{"compound": "SnS2", "space_group": "I-42d, no. 122", "system": "strained +1.2% in shear between [001] and [110]", "method": "LDA", "average nearest-neighbor distance ⟨d_NN⟩ [Å]": 2.399, "shortest Sn nearest-neighbour distance [Å]": 2.399, "longest center-to-vertex distance in the Sn coordination polyhedron [Å]": 2.403}
{"compound": "orthorhombic perovskite CdTiO3", "space_group": "Pnma, no. 62", "method": "SevenNet-l3i5 (machine-learned potential)", "formation energy [eV atom⁻¹]": -2.23, "expt.": "CdTiO3 (phase not stated): formation enthalpy -1231.8 kJ/mol (298 K)"}
{"compound": "ScGe2SbSe5", "space_group": "P3m1, no. 156", "method": "GLLB-SC", "orientationally averaged effective hole mass (harmonic average) [m_0]": 0.469}
{"compound": "WMo", "space_group": "P4/mmm, no. 123", "system": "in the unit cell of WRu", "method": "PBE+SOC", "D(E) averaged from about 0.2 eV below to about 0.2 eV above E_F [states/eV per atom]": 1.070, "average v_F [10⁵ m/s]": 4.859}